Simulation summary

reaction 3 [AlH(CH3)2]2(g) + 1/2 [ScI3]2(g) → Al3Sc(s) + 3 AlI(g) + 3 H2(g) + 12 CH3(g) / r2SCAN+rVV10//rev-vdW-DF2 (remark: this method missed its lab check, putting depositions too far uphill) / reaction energy (electronic) 27.53 eV / Gibbs free energy change at 200 °C for gaseous reactants and products each at 1 bar 16.73 eV / Gibbs free energy change at 300 °C for gaseous reactants and products each at 1 bar 14.77 eV / Gibbs free energy change at 400 °C for gaseous reactants and products each at 1 bar 12.82 eV
the reaction Ni(CH2CHCH2)2(g) → Ni(s) + CH3CHCH2(g) + CH2CCH2(g) / RPBE//rev-vdW-DF2 (remark: this method missed its lab check, putting depositions too far uphill) / reaction energy (electronic) 0.12 eV / Gibbs free energy change at 200 °C for gaseous reactants and products each at 1 bar -0.79 eV / Gibbs free energy change at 300 °C for gaseous reactants and products each at 1 bar -0.96 eV / Gibbs free energy change at 400 °C for gaseous reactants and products each at 1 bar -1.14 eV
reaction Mo((CH3)3CN)2(N(CH3)2)2(g) + 2 SiHCl3(g) + 3 H2(g) → MoSi2(s) + 2 CH3C(CH2)CH3(g) + 2 CH3NCH2(g) + 6 HCl(g) + 2 NH3(g) / rev-vdW-DF2 (remark: this method missed its lab check, putting depositions too far uphill) / reaction energy (electronic) 5.31 eV / Gibbs free energy change at 200 °C for gaseous reactants and products each at 1 bar 0.73 eV / Gibbs free energy change at 300 °C for gaseous reactants and products each at 1 bar -0.19 eV / Gibbs free energy change at 400 °C for gaseous reactants and products each at 1 bar -1.10 eV
reaction Ir(EtCp)(CO)2(g) → Ir(s) + 19/20 cyclo[C(CHCH3)CHCHCHCH](g) + 2 CO(g) + 7/20 CH4(g) / r2SCAN+rVV10//rev-vdW-DF2 (remark: this method missed its lab check, putting depositions too far uphill) / reaction energy (electronic) 2.16 eV / Gibbs free energy change at 200 °C for gaseous reactants and products each at 1 bar 0.30 eV / Gibbs free energy change at 300 °C for gaseous reactants and products each at 1 bar -0.04 eV / Gibbs free energy change at 400 °C for gaseous reactants and products each at 1 bar -0.38 eV
the reaction TiF4(g) + 4 SiH2I2(g) → TiSi2(s) + 2 SiF2(g) + 4 H2(g) + 4 I2(g) / rev-vdW-DF2 (remark: this method missed its lab check, putting depositions too far uphill) / reaction energy (electronic) 6.84 eV / Gibbs free energy change at 200 °C for gaseous reactants and products each at 1 bar 3.89 eV / Gibbs free energy change at 300 °C for gaseous reactants and products each at 1 bar 3.33 eV / Gibbs free energy change at 400 °C for gaseous reactants and products each at 1 bar 2.77 eV
reaction 3 Al(CH3CH(CH2)CH3)3(g) + Ti(N(CH3)2)3Cp(g) → Al3Ti(s) + 9 CH3C(CH2)CH3(g) + 3 CH3NCH2(g) + 5/2 C2H4(g) + 7/2 H2(g) / r2SCAN+rVV10//rev-vdW-DF2 (remark: this method missed its lab check, putting depositions too far uphill) / reaction energy (electronic) 11.59 eV / Gibbs free energy change at 200 °C for gaseous reactants and products each at 1 bar -0.10 eV / Gibbs free energy change at 300 °C for gaseous reactants and products each at 1 bar -2.22 eV / Gibbs free energy change at 400 °C for gaseous reactants and products each at 1 bar -4.34 eV
reaction Co(iPr-dad)2(g) + 2 SiH4(g) → CoSi2(s) + 8/3 CH3CCH(g) + 2 CH3CN(g) + C2H4(g) + 2 HCN(g) + 26/3 H2(g), iPr-dad: 1,4-diisopropyl-1,4-diazabutadiene / optB88-vdW//rev-vdW-DF2 (remark: this method missed its lab check, putting depositions too far uphill) / reaction energy (electronic) 10.73 eV / Gibbs free energy change at 200 °C for gaseous reactants and products each at 1 bar -0.38 eV / Gibbs free energy change at 300 °C for gaseous reactants and products each at 1 bar -2.32 eV / Gibbs free energy change at 400 °C for gaseous reactants and products each at 1 bar -4.28 eV
reaction 27/4 RhSi(s) + [RhCl3]2(g) → 7/4 Rh5Si3(s) + 3/2 SiCl4(g) / RPBE//rev-vdW-DF2 (remark: this method missed its lab check, putting depositions too far uphill) / reaction energy (electronic) -6.87 eV / Gibbs free energy change at 200 °C for gaseous reactants and products each at 1 bar -7.11 eV / Gibbs free energy change at 300 °C for gaseous reactants and products each at 1 bar -7.16 eV / Gibbs free energy change at 400 °C for gaseous reactants and products each at 1 bar -7.20 eV
the reaction AlH3(N(CH3)3)(g) + 1/2 [RhCl(CO)2]2(g) → Rh(s) + AlCl(g) + N(CH3)3(g) + 2 CO(g) + 3/2 H2(g) / optB88-vdW//rev-vdW-DF2 (remark: this method missed its lab check, putting depositions too far uphill) / reaction energy (electronic) 2.05 eV / Gibbs free energy change at 200 °C for gaseous reactants and products each at 1 bar -0.76 eV / Gibbs free energy change at 300 °C for gaseous reactants and products each at 1 bar -1.29 eV / Gibbs free energy change at 400 °C for gaseous reactants and products each at 1 bar -1.83 eV
reaction Mo(N(CH3)2)4(g) + 3 Zn(C2H5)2(g) → Mo(s) + 3 Zn(g) + HN(CH3)2(g) + 15/2 C2H4(g) + 3 HCN(g) + 7 H2(g) / r2SCAN+rVV10//rev-vdW-DF2 (remark: this method missed its lab check, putting depositions too far uphill) / reaction energy (electronic) 14.62 eV / Gibbs free energy change at 200 °C for gaseous reactants and products each at 1 bar 1.50 eV / Gibbs free energy change at 300 °C for gaseous reactants and products each at 1 bar -0.82 eV / Gibbs free energy change at 400 °C for gaseous reactants and products each at 1 bar -3.14 eV
reaction Co(iPr-amd)2(g) → Co(s) + HiPr-amd(g) + CH3CCH(g) + 2 CH3CN(g) + 1/2 C2H4(g) + 2 H2(g), HiPr-amd: N,N'-diisopropylacetamidine, iPr-amd: N,N'-diisopropylacetamidinate / RPBE//rev-vdW-DF2 (remark: this method missed its lab check, putting depositions too far uphill) / reaction energy (electronic) 2.97 eV / Gibbs free energy change at 200 °C for gaseous reactants and products each at 1 bar -1.99 eV / Gibbs free energy change at 300 °C for gaseous reactants and products each at 1 bar -2.86 eV / Gibbs free energy change at 400 °C for gaseous reactants and products each at 1 bar -3.74 eV
reaction 3 Ir(acac)(CO)2(g) + 10 SiH2I2(g) → Ir3Si5(s) + 3 CH3C(O)CHCCH2(g) + 5 SiI4(g) + 3/2 CO2(g) + 9/2 CO(g) + 10 H2(g) + 3/2 H2O(g), acac: acetylacetonate / optB88-vdW//rev-vdW-DF2 (remark: this method missed its lab check, putting depositions too far uphill) / reaction energy (electronic) 2.96 eV / Gibbs free energy change at 200 °C for gaseous reactants and products each at 1 bar -5.05 eV / Gibbs free energy change at 300 °C for gaseous reactants and products each at 1 bar -6.52 eV / Gibbs free energy change at 400 °C for gaseous reactants and products each at 1 bar -8.01 eV
the reaction Ru(chd)(CO)3(g) + 3 [AlH(CH3)2]2(g) → RuAl6(s) + chd(g) + 3 CO(g) + 6 CH3(g) + 6 CH4(g), chd: 1,3-cyclohexadiene / rev-vdW-DF2 (remark: this method missed its lab check, putting depositions too far uphill) / reaction energy (electronic) 9.23 eV / Gibbs free energy change at 200 °C for gaseous reactants and products each at 1 bar 1.55 eV / Gibbs free energy change at 300 °C for gaseous reactants and products each at 1 bar 0.04 eV / Gibbs free energy change at 400 °C for gaseous reactants and products each at 1 bar -1.43 eV
reaction 2 Co(EtCp)2(g) + 1/2 Si2Cl6(g) → Co2Si(s) + 23/6 cyclo[C(CHCH3)CHCHCHCH](g) + 7/12 C2H4(g) + 3 HCl(g) / RPBE//rev-vdW-DF2 (remark: this method missed its lab check, putting depositions too far uphill) / reaction energy (electronic) 3.73 eV / Gibbs free energy change at 200 °C for gaseous reactants and products each at 1 bar -0.47 eV / Gibbs free energy change at 300 °C for gaseous reactants and products each at 1 bar -1.24 eV / Gibbs free energy change at 400 °C for gaseous reactants and products each at 1 bar -2.00 eV
reaction 31 Ni(tmeda)Cl2(g) + 6 Si2Cl6(g) + 49 H2(g) → Ni31Si12(s) + 31 tmeda(g) + 98 HCl(g), tmeda: tetramethylethylenediamine / r2SCAN+rVV10//rev-vdW-DF2 (remark: this method missed its lab check, putting depositions too far uphill) / reaction energy (electronic) 50.83 eV / Gibbs free energy change at 200 °C for gaseous reactants and products each at 1 bar 10.98 eV / Gibbs free energy change at 300 °C for gaseous reactants and products each at 1 bar 3.35 eV / Gibbs free energy change at 400 °C for gaseous reactants and products each at 1 bar -4.20 eV
reaction Ta(N(CH3)2)5(g) + Si2Cl6(g) + 1/2 H2(g) → TaSi2(s) + 5 HCN(g) + 5 CH4(g) + 6 HCl(g) / optB88-vdW//rev-vdW-DF2 (remark: this method missed its lab check, putting depositions too far uphill) / reaction energy (electronic) 10.98 eV / Gibbs free energy change at 200 °C for gaseous reactants and products each at 1 bar 0.18 eV / Gibbs free energy change at 300 °C for gaseous reactants and products each at 1 bar -1.79 eV / Gibbs free energy change at 400 °C for gaseous reactants and products each at 1 bar -3.75 eV
the reaction Rh(acac)(CO)2(g) + 1/2 [AlCl3]2(g) + 2 H2(g) → RhAl(s) + CH3CCC(CH3)O(g) + 2 CO(g) + 3 HCl(g) + H2O(g), acac: acetylacetonate / r2SCAN+rVV10//rev-vdW-DF2 (remark: this method missed its lab check, putting depositions too far uphill) / reaction energy (electronic) 5.00 eV / Gibbs free energy change at 200 °C for gaseous reactants and products each at 1 bar 2.14 eV / Gibbs free energy change at 300 °C for gaseous reactants and products each at 1 bar 1.57 eV / Gibbs free energy change at 400 °C for gaseous reactants and products each at 1 bar 1.01 eV
reaction Ni(tmeda)Cl2(g) + 5/2 SiH4(g) → NiSi2(s) + tmeda(g) + 1/2 SiCl4(g) + 5 H2(g), tmeda: tetramethylethylenediamine / optB88-vdW//rev-vdW-DF2 (remark: this method missed its lab check, putting depositions too far uphill) / reaction energy (electronic) -1.91 eV / Gibbs free energy change at 200 °C for gaseous reactants and products each at 1 bar -3.80 eV / Gibbs free energy change at 300 °C for gaseous reactants and products each at 1 bar -4.15 eV / Gibbs free energy change at 400 °C for gaseous reactants and products each at 1 bar -4.50 eV
the reaction [RuCl2(CO)3]2(g) + 5 SiH4(g) → Ru2Si3(s) + 2 SiCl2(g) + 6 CO(g) + 10 H2(g) / r2SCAN+rVV10//rev-vdW-DF2 (remark: this method missed its lab check, putting depositions too far uphill) / reaction energy (electronic) 3.45 eV / Gibbs free energy change at 200 °C for gaseous reactants and products each at 1 bar -4.80 eV / Gibbs free energy change at 300 °C for gaseous reactants and products each at 1 bar -6.35 eV / Gibbs free energy change at 400 °C for gaseous reactants and products each at 1 bar -7.91 eV
the reaction 2 Ni(Me-amd)2(g) + 1/2 Si2H6(g) → Ni2Si(s) + 4 CH3NC(CH3)NCH2(g) + 7/2 H2(g), Me-amd: N,N'-dimethylacetamidinate / r2SCAN+rVV10//rev-vdW-DF2 (remark: this method missed its lab check, putting depositions too far uphill) / reaction energy (electronic) 2.44 eV / Gibbs free energy change at 200 °C for gaseous reactants and products each at 1 bar -1.51 eV / Gibbs free energy change at 300 °C for gaseous reactants and products each at 1 bar -2.19 eV / Gibbs free energy change at 400 °C for gaseous reactants and products each at 1 bar -2.88 eV
reaction 4/3 RuAl(s) + RuCl4(g) → 7/3 Ru(s) + 2/3 [AlCl3]2(g) / rev-vdW-DF2 (remark: this method missed its lab check, putting depositions too far uphill) / reaction energy (electronic) -5.09 eV / Gibbs free energy change at 200 °C for gaseous reactants and products each at 1 bar -4.75 eV / Gibbs free energy change at 300 °C for gaseous reactants and products each at 1 bar -4.68 eV / Gibbs free energy change at 400 °C for gaseous reactants and products each at 1 bar -4.62 eV
reaction 5 Al(C2H5)3(g) + 2 Ni(CH2CHCH2)2(g) → Ni2Al3(s) + 2 Al(CH2CHCH2)(C2H5)2(g) + 11 C2H4(g) + 3 C2H2(g) + 15/2 H2(g) / r2SCAN+rVV10//rev-vdW-DF2 (remark: this method missed its lab check, putting depositions too far uphill) / reaction energy (electronic) 13.39 eV / Gibbs free energy change at 200 °C for gaseous reactants and products each at 1 bar 1.08 eV / Gibbs free energy change at 300 °C for gaseous reactants and products each at 1 bar -1.05 eV / Gibbs free energy change at 400 °C for gaseous reactants and products each at 1 bar -3.18 eV
reaction Ru(PhEt)(chd)(g) + 10 H2(g) → Ru(s) + C6H6(g) + 8 CH4(g), PhEt: ethylbenzene, chd: 1,3-cyclohexadiene / optB88-vdW//rev-vdW-DF2 (remark: this method missed its lab check, putting depositions too far uphill) / reaction energy (electronic) -8.53 eV / Gibbs free energy change at 200 °C for gaseous reactants and products each at 1 bar -6.66 eV / Gibbs free energy change at 300 °C for gaseous reactants and products each at 1 bar -6.56 eV / Gibbs free energy change at 400 °C for gaseous reactants and products each at 1 bar -6.42 eV
reaction 1/4 Mo(s) + MoO2F2(g) → 3/4 MoO2(s) + 1/2 MoOF4(g) / r2SCAN+rVV10//rev-vdW-DF2 (remark: this method missed its lab check, putting depositions too far uphill) / reaction energy (electronic) -1.52 eV / Gibbs free energy change at 200 °C for gaseous reactants and products each at 1 bar -0.92 eV / Gibbs free energy change at 300 °C for gaseous reactants and products each at 1 bar -0.80 eV / Gibbs free energy change at 400 °C for gaseous reactants and products each at 1 bar -0.68 eV
reaction 1/2 [Al(N(CH3)2)3]2(g) + IrCp(CO)2(g) → IrAl(s) + CpH(g) + 3 CH3NCH2(g) + 2 CO(g) + H2(g) / RPBE//rev-vdW-DF2 (remark: this method missed its lab check, putting depositions too far uphill) / reaction energy (electronic) 3.33 eV / Gibbs free energy change at 200 °C for gaseous reactants and products each at 1 bar -1.32 eV / Gibbs free energy change at 300 °C for gaseous reactants and products each at 1 bar -2.16 eV / Gibbs free energy change at 400 °C for gaseous reactants and products each at 1 bar -3.00 eV
reaction 9/2 Mo(s) + CH3CH2I(g) → 2 Mo2C(s) + 1/2 MoI2(s) + 5/2 H2(g) / r2SCAN+rVV10//rev-vdW-DF2 (remark: not checked against measurements) / reaction energy (electronic) -0.96 eV / Gibbs free energy change at 200 °C for gaseous reactants and products each at 1 bar -2.08 eV / Gibbs free energy change at 300 °C for gaseous reactants and products each at 1 bar -2.20 eV / Gibbs free energy change at 400 °C for gaseous reactants and products each at 1 bar -2.33 eV
reaction 1/2 [Al(N(CH3)2)3]2(g) + RuO4(g) + 11/2 H2(g) → RuAl(s) + 3 HN(CH3)2(g) + 4 H2O(g) / r2SCAN+rVV10//rev-vdW-DF2 (remark: this method missed its lab check, putting depositions too far uphill) / reaction energy (electronic) -6.91 eV / Gibbs free energy change at 200 °C for gaseous reactants and products each at 1 bar -6.82 eV / Gibbs free energy change at 300 °C for gaseous reactants and products each at 1 bar -6.99 eV / Gibbs free energy change at 400 °C for gaseous reactants and products each at 1 bar -7.15 eV
the reaction 8 RuAl(s) + Ru3(CO)12(g) → 4 Al2O3(s) + 11 Ru(s) + 12 C(s) / rev-vdW-DF2 (remark: this method missed its lab check, putting depositions too far uphill) / reaction energy (electronic) -36.63 eV / Gibbs free energy change at 200 °C for gaseous reactants and products each at 1 bar -32.82 eV / Gibbs free energy change at 300 °C for gaseous reactants and products each at 1 bar -32.06 eV / Gibbs free energy change at 400 °C for gaseous reactants and products each at 1 bar -31.27 eV
the reaction 19/12 TiSi2(s) + TiCpCl3(g) → 19/6 SiC(s) + 11/6 TiC(s) + 3/4 TiCl4(g) + 5/2 H2(g) / RPBE//rev-vdW-DF2 (remark: this method missed its lab check, putting depositions too far uphill) / reaction energy (electronic) -0.76 eV / Gibbs free energy change at 200 °C for gaseous reactants and products each at 1 bar -2.31 eV / Gibbs free energy change at 300 °C for gaseous reactants and products each at 1 bar -2.51 eV / Gibbs free energy change at 400 °C for gaseous reactants and products each at 1 bar -2.70 eV
reaction NiCp(NO)(g) + 4 Al(CH3)3(g) → NiAl3(s) + AlCp(g) + HCN(g) + CO(g) + 5/2 H2(g) + 10 CH3(g) / optB88-vdW//rev-vdW-DF2 (remark: this method missed its lab check, putting depositions too far uphill) / reaction energy (electronic) 18.29 eV / Gibbs free energy change at 200 °C for gaseous reactants and products each at 1 bar 10.53 eV / Gibbs free energy change at 300 °C for gaseous reactants and products each at 1 bar 9.19 eV / Gibbs free energy change at 400 °C for gaseous reactants and products each at 1 bar 7.87 eV
reaction 3 Mo(CO)6(g) + 1/2 Si2H6(g) → Mo3Si(s) + 18 CO(g) + 3/2 H2(g) / optB88-vdW//rev-vdW-DF2 (remark: this method missed its lab check, putting depositions too far uphill) / reaction energy (electronic) 13.93 eV / Gibbs free energy change at 200 °C for gaseous reactants and products each at 1 bar 2.18 eV / Gibbs free energy change at 300 °C for gaseous reactants and products each at 1 bar -0.05 eV / Gibbs free energy change at 400 °C for gaseous reactants and products each at 1 bar -2.25 eV
reaction RuF5(g) + 7 [Al(CH3)2Cl]2(g) → RuAl2(s) + 5 Al(CH3)2F(g) + 7 Al(CH3)Cl2(g) + 11 CH3(g) / r2SCAN+rVV10//rev-vdW-DF2 (remark: this method missed its lab check, putting depositions too far uphill) / reaction energy (electronic) 15.60 eV / Gibbs free energy change at 200 °C for gaseous reactants and products each at 1 bar 2.92 eV / Gibbs free energy change at 300 °C for gaseous reactants and products each at 1 bar 0.59 eV / Gibbs free energy change at 400 °C for gaseous reactants and products each at 1 bar -1.72 eV